Simulation summary

Q: What does DFT (PBEsol) give for neutral Ru on the Cu site in RuCuAl3 (I4mm) (25-atom supercell)?
A: The average DOS within approximately ±0.4 eV of the Fermi level is 0.235 states/eV per atom.

Task: estimate the HSE06 hybrid DFT result for Ta replacing Ti in TiNb2 (I4/mmm) (1 out of 9).
Answer: average DOS within approximately ±0.4 eV of the Fermi level 1.250 states/eV per atom